DFT results

r²SCAN predicts that N on Si's site at the C core of the Lomer edge dislocation in SiC (space group F-43m) (Burgers vector 1/2⟨110⟩, line along ⟨110⟩, glide plane (001), core structure: 5/7 ring, one defect per 12.3 Å of line) (remark: not checked against measurements; the crystal between the cell's cores is strongly sheared) has a Fermi level above the bulk VBM at which the defect at the core changes between charge states +1 and 0 of 1.35 eV and a bulk defect level (+1/0) above E_v of 1.35 eV.
HSE06 on r2SCAN geometries predicts that Be on the Ga sublattice at the As-terminated core of the Frank partial dislocation of vacancy character in GaAs (gallium arsenide) (space group F4̄3m, No. 216) (b = 1/3⟨111⟩, ξ = ⟨110⟩, SF plane (111), best core geometry from the search, supercell length 16.0 Å per defect along the line) (remark: not checked against measurements; includes the potential of a charged line, which depends on the cell) has a Fermi level above the bulk VBM at which the defect at the core changes between charge states +1 and -1 of 0.61 eV.
r²SCAN gives interstitial calcium atom at a 90° Shockley partial dislocation in Si (silicon) (space group Fd3̄m, No. 227) (Burgers vector 1/6⟨112⟩, line along ⟨110⟩, glide plane (111), core structure: glide set, with the double-period reconstruction, one defect per 15.4 Å of line) (remark: not checked against measurements) a Fermi level above the bulk VBM at which the defect at the core changes between charge states +2 and +1 of 0.52 eV and a bulk defect level (+2/+1) above E_v of 0.57 eV.